{"formula": "FrSr2F5", "sg": "I4/mmm", "xc": "DFT (r2SCAN)", "electron effective mass m* [m0]": 0.48}
{"formula": "YCuS2", "sg": "P2/m", "xc": "WC", "electron effective mass m* [m0]": 0.41}
{"formula": "CaBiSbF8", "sg": "Cm", "xc": "TM", "remark": "doubtful", "electron effective mass m* [m0]": 1.61}
{"formula": "B2Al3P2As3", "sg": "R3m", "xc": "HLE17", "electron effective mass m* [m0]": 0.29}
{"formula": "Be2Mg2SeTe3", "sg": "R3m", "xc": "hybrid DFT (HSE06)", "electron effective mass m* [m0]": 0.36}
{"formula": "Ga2SiS", "sg": "I-42d", "xc": "DFT-PBEsol", "remark": "doubtful", "electron effective mass m* [m0]": 0.10}
{"formula": "LiMgInO3", "sg": "Imm2", "xc": "DFT (r2SCAN)", "electron effective mass m* [m0]": 0.33}
{"formula": "CdHgZnS3", "sg": "Imm2", "xc": "DFT (r2SCAN)", "electron effective mass m* [m0]": 0.12}